First-principles data

According to r2SCAN+D4, the AgIn2SbTe2 (100) surface in Cmc2_1 (13.7 Å film) (remark: doubtful: it includes the strain energy of another functional's geometry) has a surface energy of 0.31 J/m2.
According to DFT (LDA), SiTe in Cmc21 (remark: doubtful: it relaxed to a cell whose proportions differ from the given one's by over 8%) has a volume of 26.4 Å³/atom.
According to OFR2, a neutral Ta interstitial (Ta_i) in TaBSe in R-3m (24-atom cell) has a density of states within about 0.4 eV of the Fermi level of 0.416 states/eV per atom.
At the AM05 level, a film, in (100) orientation, of Y2RhSi2 (about 13 Å thick (on the ordered crystal's own axes), with Sc for the outermost Y) shows a work function of 3.42 eV.
At the vdW-DF level, the Mn2FeAl3 (110) surface in P4/mmm (8.0 Å film) shows a work function of 4.45 eV.
At the B3LYP level, GeSiO4 in P-421m shows a computed widest gap near the Fermi level of 5.442 eV and a computed gap between filled and empty levels of 5.442 eV.
According to DFT-PBEsol, the CaLaPTe (11-20) surface in R3m (15.1 Å film) has a computed smallest direct gap of 0.650 eV.
According to DFT-HSE06, the Sc6Rh5Ge (001) surface in Immm (20.5 Å film) has a density of states within about 0.2 eV of the Fermi level of 0.424 states/eV per atom.
According to DFT-PBEsol, ScAu8Ga2 in C2/m has a shortest distance between two atoms of 2.703 Å.
At the r2SCAN+SOC level, a neutral Te vacancy (V_Te) (site 1 of 8) in MgCd5Hg2Te8 in Pm (32-atom cell, from the pure elements) (remark: doubtful: it includes the strain energy of another functional's geometry) shows a formation energy of 0.55 eV.
According to DFT-HSE06, a film, in (100) orientation, of Fe10Si (about 10 Å thick) has a magnetic moment of 2.58 μB/atom.
According to r2SCAN+SOC, Hf3Zr9Mo3C13F2 in P1 (close pair) (remark: doubtful: it includes the strain energy of another functional's geometry) has an interaction energy of the pair (negative for attraction) of 1.538 eV.